Computed values

r2SCAN shifted to the HSE06 gap + SOC run on CsPb2F5 (space group I4/mmm) finished: n∞ = 1.83, electronic dielectric constant = 3.33, 589 nm refractive index = 1.87, long-wavelength Δn = 0.072, birefringence at 589 nm = 0.085, Abbe number = 24
r2SCAN+rVV10 shifted to the HSE06 gap run on SrGa2I6 (space group R3) finished: n∞ = 2.07, electronic dielectric constant = 4.30, 589 nm refractive index = 2.17, long-wavelength Δn = 0.053, birefringence at 589 nm = 0.031, Abbe number = 14
r2SCAN+rVV10 shifted to the HSE06 gap run on KPbPuCl6 (space group P4_2nm) finished: n∞ = 1.69, electronic dielectric constant = 2.87, 589 nm refractive index = 1.72, long-wavelength Δn = 0.038, birefringence at 589 nm = 0.040, Abbe number = 41
r2SCAN+rVV10 shifted to the HSE06 gap run on Cs3K3CaBr8 (space group R-3m) finished: n∞ = 1.61, electronic dielectric constant = 2.58, 589 nm refractive index = 1.63, long-wavelength Δn = 0.011, birefringence at 589 nm = 0.012, Abbe number = 38
r2SCAN shifted to the HSE06 gap run on SiO2 (silica) (space group P-1) finished: n∞ = 1.36, electronic dielectric constant = 1.86, 589 nm refractive index = 1.37, long-wavelength Δn = 0.001, birefringence at 589 nm = 0.001, Abbe number = 87 [measured: SiO2 (amorphous): electronic permittivity 2.25; SiO2 (phase not stated): refractive index 1.55 (mean index); SiO2 (quartz, P3121): size of the birefringence 0.00891 (single crystal, at 750 nm)]
r2SCAN shifted to the HSE06 gap run on RbLu2CuSeS3 (space group Cmcm) finished: n∞ = 2.41, electronic dielectric constant = 5.81, 589 nm refractive index = 2.57, long-wavelength Δn = 0.138, birefringence at 589 nm = 0.178, threshold energy for direct absorption of 1 per micrometer = 2.29 eV
r2SCAN shifted to the HSE06 gap run on barylite-2O BaBe2Si2O7 finished: n∞ = 1.68, electronic dielectric constant = 2.81, 589 nm refractive index = 1.69, long-wavelength Δn = 0.015, birefringence at 589 nm = 0.016, Abbe number = 77 [measured: BaBe2Si2O7 (barylite): size of the birefringence 0.013 (single crystal); BaBe2Si2O7 (barylite, orthorhombic): refractive index 1.7 (at 589 nm, single value)]
r2SCAN shifted to the HSE06 gap + SOC run on Ca2SeAt2 (space group R-3m) finished: n∞ = 2.21, electronic dielectric constant = 4.90, 589 nm refractive index = 2.35, long-wavelength Δn = 0.005, birefringence at 589 nm = 0.007, threshold energy for direct absorption of 1 per micrometer = 3.04 eV